1. Li2PbO3 (space group C2/c): DFT-HSE06 shortest nearest-neighbor distance 2.114 Å
2. Ir8Ni3 (space group C2/m): DFT-r2SCAN shortest nearest-neighbor distance 2.633 Å
3. Ca2Rh2Zn (space group C2/c): DFT-r2SCAN shortest nearest-neighbor distance 2.514 Å
4. TiVS3 (space group P21/m): DFT-r2SCAN shortest nearest-neighbor distance 2.251 Å
5. WP2 (space group C2/m): DFT-r2SCAN shortest nearest-neighbor distance 2.190 Å
6. KCuH2 (space group C2/m): DFT-PBEsol shortest nearest-neighbor distance 1.696 Å
7. Lu2Si2O7 (space group P21/c): DFT-HSE06 shortest nearest-neighbor distance 1.623 Å
8. Y2NiGe (space group P2_1/m): DFT-r2SCAN shortest nearest-neighbor distance 2.595 Å
9. MgLa2ZrO6 (space group P2_1/c): DFT-HSE06 shortest nearest-neighbor distance 2.079 Å
10. CaGaI3 (space group C2/m): DFT-r2SCAN shortest nearest-neighbor distance 3.124 Å
11. WSi3C4 (space group Cm): DFT-r2SCAN shortest nearest-neighbor distance 1.871 Å
12. Pd5Se (space group C2/m): DFT-r2SCAN shortest nearest-neighbor distance 2.456 Å
13. Zr3Zn4In2 (space group C2/m): DFT-r2SCAN shortest nearest-neighbor distance 2.446 Å
14. ScZrCoSi2 (space group C2/m): DFT-r2SCAN shortest nearest-neighbor distance 2.248 Å
15. Mg2Pd2In3 (space group C2/m): DFT-r2SCAN shortest nearest-neighbor distance 2.678 Å
16. Pt7Sn3 (space group C2/m): DFT-r2SCAN shortest nearest-neighbor distance 2.704 Å
17. TlHfS2F (space group P2_1/m): DFT-HSE06 shortest nearest-neighbor distance 1.955 Å
18. Sr4SSe3 (space group P2/c): DFT-HSE06 shortest nearest-neighbor distance 3.055 Å
19. MgAgInSe3 (space group Cm): DFT-HSE06 shortest nearest-neighbor distance 2.538 Å
20. Fe2Pt2Ni3 (space group C2/m): DFT-PBEsol shortest nearest-neighbor distance 2.527 Å
21. Ba2Hf3O8 (space group C2/m): DFT-r2SCAN shortest nearest-neighbor distance 2.040 Å
22. In2Ga2P3As (space group Cm): DFT-HSE06 shortest nearest-neighbor distance 2.370 Å
23. Sc2Ge2Se5 (space group Cm): DFT-HSE06 shortest nearest-neighbor distance 2.592 Å
24. CuAl11 (space group C2/m): DFT-r2SCAN shortest nearest-neighbor distance 2.701 Å
25. AgMnBr3 (space group C2/m): DFT-HSE06 shortest nearest-neighbor distance 2.630 Å
26. La3Ni4Si2 (space group C2/m): DFT-r2SCAN shortest nearest-neighbor distance 2.291 Å
27. Li2HCl(11-20) slab (space group R-3m), film 15.0 angstroms in thickness: DFT-r2SCAN shortest nearest-neighbor distance 1.915 Å
28. BaIrCu (space group C2/m): DFT-r2SCAN shortest nearest-neighbor distance 2.443 Å
29. In2PAs (space group Cm): DFT-HSE06 shortest nearest-neighbor distance 2.556 Å
30. In3NAsSb (space group Cm): DFT-r2SCAN shortest nearest-neighbor distance 2.169 Å
31. Sc3AsTe3 (space group P21/m): DFT-r2SCAN shortest nearest-neighbor distance 2.764 Å
32. Hf5TiN5 (space group C2/m): DFT-r2SCAN shortest nearest-neighbor distance 2.171 Å